We ran RPBE//rev-vdW-DF2 on the reaction Ir(CH3C(O)CHC(CH2)O)(CO)2* → Ir(CO)2* + CH3C(O)CHC(CH2)O* on Si-terminated IrSi(011) (axes b < a < c) (remark: this method puts whole depositions too far uphill; a bond is so stretched that an adsorbate may be little more than its pieces) and found that its reaction energy (each species adsorbed separately) is -0.84 eV. When the reaction [C6H4N3]* + Ru(EtCp)2 → EtCp* + [C6H4N3]Ru(EtCp) (Ru(EtCp)2 = bis(ethylcyclopentadienyl)ruthenium) at a full inhibitor layer of benzotriazole (bound by benzotriazole + OH* → C6H4N3* + H2O; 2.1 per nm²), less one molecule per cell, on a-SiO₂ with a surface OH coverage of 4.1 per nm² (1.45 nm² supercell) is calculated with rev-vdW-DF2//r2SCAN+rVV10 (remark: not checked against measurements; one patch of a glass that a learned potential made; the reference layer relaxed to a lower form; the slab has a lower form), the reaction energy (from the separated reactants to the adsorbed products) is 1.80 eV. We ran rev-vdW-DF2 on CNH* → CN* + H* on the Al-terminated RuAl(100) surface (remark: not checked against measurements) and found that its reaction energy (each species adsorbed separately) is -0.17 eV. We ran RPBE//r2SCAN+rVV10 on the reaction N-H* + N-Hf(NH2)3* → (N)2Hf(NH2)2* + NH3 (condensation; following N-H* + HfCl4 → N-HfCl3* + HCl and then N-HfCl3* + NH3 → N-HfCl2(NH2)* + HCl and then N-HfCl2(NH2)* + NH3 → N-HfCl(NH2)2* + HCl and then N-HfCl(NH2)2* + NH3 → N-Hf(NH2)3* + HCl; the grafted Hf is bonded to one NH and one NH2 of the surface) on AlN(10-10), with one NH2 on each top Al and one H on each top N (0.93 nm² cell) (remark: not checked against measurements) and found that its reaction energy (to the separated products) is 0.94 eV, its reaction energy (to the separated products, at the best site found) is -0.26 eV, its reaction energy (to the adsorbed products, before desorption) is 0.32 eV and its desorption energy of the gaseous product is 0.63 eV. When the etch step (*Si)SiF3 → *SiF + SiF2(g) (SiF2 leaving; once the site has reacted with 2 F2; Ge in place of one of the site's Si neighbours) on Si(100)-(2×1), with one F on each dimer atom (1.18 nm² cell) is calculated with HSE06-D3(BJ)//r2SCAN+rVV10 (remark: r2SCAN+rVV10 missed its lab check on desorption), the reaction energy (to the separated products) is 2.59 eV and the desorption energy of the gaseous product is 0.43 eV. We ran rev-vdW-DF2 on the elementary step AlH₂I* + * → AlH₂* + I* on Mo(110) (remark: this method puts whole depositions too far uphill; a bond is so stretched that an adsorbate may be little more than its pieces) and found that its reaction energy (each species adsorbed separately) is -0.20 eV. When the elementary step CHNHC* + * → CHNC* + H* on Ru(101̄1) is calculated with optB88-vdW//rev-vdW-DF2 (remark: not checked against measurements), the reaction energy (each species adsorbed separately) is -0.07 eV. When the reaction [C4H4N]* + HfCl4 → Cl* + [C4H4N]HfCl3 at a full inhibitor layer of pyrrole (bound by pyrrole + OH* → C4H4N* + H2O; 3.3 per nm²), less one molecule per cell, on a-HfO₂ with a surface OH coverage of 6.7 per nm² (1.19 nm² supercell) is calculated with HSE06-D3(BJ)//r2SCAN+rVV10 (remark: not checked against measurements; in the adsorbed product the ligand only bridges to the surface; one patch of a glass that a learned potential made), the reaction energy (from the separated reactants to the adsorbed products) is -1.20 eV. We ran rev-vdW-DF2 on the reaction CH3CH2CH3* → CH3CHCH3* + H* on Ni/Si-terminated NiSi(111) (remark: not checked against measurements) and found that its reaction energy (each species adsorbed separately) is -0.88 eV. When the reaction Sc(Me-amd)(Cp)* → Sc(Cp)* + Me-amd* on Al/Sc-terminated Al3Sc(111) (Me-amd: N,N'-dimethylacetamidinate) is calculated with r2SCAN+rVV10//rev-vdW-DF2 (remark: this method puts whole depositions too far uphill), the reaction energy (each species adsorbed separately) is 0.53 eV. We ran PBE0-D3(BJ) on r2SCAN+rVV10 geometries on the reaction Si-H + H2 → Si-H + H2 of one molecule with one Si-H bond in amorphous SiC:H with a hydrogen content of 42 at.% (simulation cell Si₄₀C₄₄H₆₀) (one 1.48 Å bond sampled as typical, leaving H initially bonded to 1 Si, attacked Si lying 1.48 Å from its H neighbour and 1.84, 1.88 and 1.95 Å from its three C neighbours) (remark: the same calculation in r2SCAN+rVV10 missed its lab check on reaction energies; the glass is a bond-switching model; an exchange, so it measures only a rearrangement of the glass) and found that its reaction energy (from the free gas and the empty glass, with the by-product removed to the gas, negative if favourable) is 0.00 eV. We ran r2SCAN+rVV10//rev-vdW-DF2 on the reaction Ni(CH2CHCH2)* → Ni(CH2CHCH)* + H* on Al/Ni-terminated NiAl(110) precovered with 6.4 Al(CH3) per nm² (0.94 nm² cell) (remark: this method puts whole depositions too far uphill; the layer rearranges into a higher form than its reference, and a lower one may exist; an adsorbed state may be short-lived) and found that its reaction energy (each species adsorbed separately) is 1.10 eV. When the reaction Rh(hfac)(CO)2* → Rh(CF3C(O)CC(CF3)O)(CO)2* + H* on Rh(111) (hfac: hexafluoroacetylacetonate) is calculated with r2SCAN+rVV10//rev-vdW-DF2 (remark: this method puts whole depositions too far uphill; the slab's lower magnetic state isn't used), the reaction energy (each species adsorbed separately) is 0.29 eV. When the reaction Si3H8* + Cl* → SiH3SiH2SiH2* + HCl* on Si-terminated MnP-type RhSi(011) (axes b < a < c) is calculated with r2SCAN+rVV10//rev-vdW-DF2 (remark: not checked against measurements), the reaction energy (each species adsorbed separately) is 0.22 eV. When the reaction [C4H9S]* + Hf(NMe2)4 → NMe2* + [C4H9S]Hf(NMe2)3 (Hf(NMe2)4 = tetrakis(dimethylamido)hafnium) at a full inhibitor layer of butanethiol (bound by BuSH + OH* → C4H9S* + H2O; 5.2 per nm²) on a-InGaZnO₄ with a surface OH coverage of 6.9 per nm² (1.16 nm² supercell) is calculated with r2SCAN+rVV10 (remark: not checked against measurements; one patch of a glass that a learned potential made; the slab has a lower form), the reaction energy (from the separated reactants to the adsorbed products) is 0.25 eV. We ran r2SCAN+rVV10 on the reaction N-H* + HfCp2Cl2 → N-Hf(C5H5)2Cl* + HCl (HfCp2Cl2 = dichlorobis(cyclopentadienyl)hafnium) on amorphous Si₃N₄ with 4.3 NH₂ and 4.3 NH per 100 Å² of surface (1.16 nm² supercell) (remark: not checked against measurements; its edge-sharing tetrahedra may be unusually reactive; one patch of a glass that a learned potential made; the adsorbed by-product has given its proton to another atom; the slab has a lower form) and found that its reaction energy (from the separated reactants to the adsorbed products) is -0.78 eV and its desorption energy of the gaseous product is 1.32 eV.